Calculated properties

r²SCAN gives Ag4IrPtNi2Al8 in Fmm2 a density of states within about 0.4 eV of the Fermi energy of 0.286 states/eV per atom.

rev-vdW-DF2 predicts that tetragonal Au2Cr in I4/mmm, No. 139 (remark: doubtful: it includes the strain energy of another functional's geometry) has a formation energy from the elements of 0.12 eV per atom.